Simulation summary

Ga3As2Sb (P3m1), on the lattice of In3As2Sb by DFT (r2SCAN) -> computed band gap 0.00 eV